DFT results

* MgZrO₃ (magnesium zirconium trioxide) (R3c, #161), (112̄0) facet, d_slab = 8.0 Å: GGA-PBE electron affinity 2.91 eV
* Al2O3 (Pbcn), (010) surface, 9.6 Å film: r²SCAN electron affinity 3.49 eV [measured: Al2O3 (phase not stated): electron affinity 1.92 eV]